DFT results

ordered LiSrAs₀.₅P₀.₅ [#26] | WC | directionally averaged hole effective mass (harmonic mean): 0.338 m_0 | enthalpy of mixing ΔH_mix from the Pnma end members LiSrAs and LiSrP: 2.993 meV/atom
ordered Na₀.₅Li₀.₅CaInF₆ [#143] | PBEsol (remark: doubtful) | directionally averaged hole effective mass (harmonic mean): 5.998 m_0
ordered MgGeSb₀.₅AsP₀.₅ [#5] | LDA | directionally averaged hole effective mass (harmonic mean): 0.147 m_0 | enthalpy of mixing ΔH_mix from the I212121 end members MgGeSbAs and MgGeAsP: -1.296 meV/atom
Ag₄Hg₂SeSI₄ [#8] | mBJ | directionally averaged hole effective mass (harmonic mean): 3.637 m_0
MgLaInSiO₆ [#82] | r2SCAN (remark: doubtful) | directionally averaged hole effective mass (harmonic mean): 3.141 m_0
ScPoBr [#59] | r2SCAN+D3(BJ)-ATM (remark: doubtful) | directionally averaged hole effective mass (harmonic mean): 0.304 m_0
RhClI₂ [#12] | rVV10 | directionally averaged hole effective mass (harmonic mean): 1.537 m_0 | GH: 9.55 GPa | VRH Young's modulus: 25.12 GPa | ν (Hill average): 0.315
NaLiCaMgBr₆ [#146] | OFR2 | directionally averaged hole effective mass (harmonic mean): 1.086 m_0
Ca4Tl4S4Br3Cl [R3m] | r2SCAN+rVV10 | directionally averaged hole effective mass (harmonic mean): 0.596 m_0 | enthalpy of mixing ΔH_mix from the R3m end members CaTlSCl and CaTlSBr: 0.514 meV/atom
CaMg5Se6 [P31m] | BLYP | directionally averaged hole effective mass (harmonic mean): 0.683 m_0
MgCdZnSe₃ [#186] | r2SCAN | directionally averaged hole effective mass (harmonic mean): 0.517 m_0
HfSn₂S₄Se₂ [#12], 2D sheet, number of layers: 3 | optB86b-vdW | directionally averaged hole effective mass (harmonic mean): 0.228 m_0
B1 magnesium telluride | r2SCAN | directionally averaged hole effective mass (harmonic mean): 0.336 m_0 | GH: 34.00 GPa | VRH Young's modulus: 83.17 GPa | second-order elastic constant C11: 94.94 GPa | second-order elastic constant C12: 27.62 GPa | second-order elastic constant C44: 34.23 GPa
Cs₂OsO₂Cl₄ [#139] | SG4 | directionally averaged hole effective mass (harmonic mean): 3.080 m_0
Ca₂V₂O₇ (calcium pyrovanadate) [#12] | r2SCAN (remark: doubtful) | directionally averaged hole effective mass (harmonic mean): 3.788 m_0
ordered BiSbS₁.₅Se₁.₅ [#26] | r2SCAN+D3(BJ)+SOC | directionally averaged hole effective mass (harmonic mean): 0.629 m_0
CsRbAuP [Ama2] | MS-B86bl | directionally averaged hole effective mass (harmonic mean): 1.518 m_0
Li4CaSb2 [R-3m] | PBEsol | directionally averaged hole effective mass (harmonic mean): 0.266 m_0 | GH: 28.04 GPa | VRH Young's modulus: 65.78 GPa | second-order elastic constant C11: 83.46 GPa | second-order elastic constant C12: 13.72 GPa
ordered Mg₀.₁₂₅Hg₀.₁₂₅Zn₀.₇₅S₀.₅Se₀.₅ [#42] | LDA | directionally averaged hole effective mass (harmonic mean): 0.259 m_0
Li2RaSnSe4 [I-42m] | PBEsol | directionally averaged hole effective mass (harmonic mean): 0.725 m_0 | GH: 16.20 GPa | VRH Young's modulus: 41.92 GPa | second-order elastic constant C11: 59.78 GPa | second-order elastic constant C12: 29.22 GPa | second-order elastic constant C13: 22.78 GPa
ordered Si₀.₇₅Ge₀.₂₅S₂ [#1] | HSE06+D3(BJ) | directionally averaged hole effective mass (harmonic mean): 1.426 m_0
Cs₃Rb₂AuSb₂ [#166] | r2SCAN | directionally averaged hole effective mass (harmonic mean): 1.028 m_0 | GH: 7.09 GPa | VRH Young's modulus: 18.46 GPa | second-order elastic constant C11: 29.35 GPa | second-order elastic constant C12: 11.82 GPa | second-order elastic constant C13: 4.85 GPa
ordered Cs₀.₅K₀.₅MgSb₀.₂₅As₀.₇₅ [#107] | PBEsol | directionally averaged hole effective mass (harmonic mean): 0.559 m_0 | GH: 13.90 GPa | VRH Young's modulus: 34.33 GPa | highest zone-center phonon frequency of the computed cell: 305.2 cm-1 | enthalpy of mixing ΔH_mix from the P4mm end members CsKMg₂Sb₂ and CsKMg₂As₂: 11.60 meV/atom | ν (Hill average): 0.235
Sr5PbTe6 [P-31m] | HSE06 (remark: doubtful) | directionally averaged hole effective mass (harmonic mean): 0.624 m_0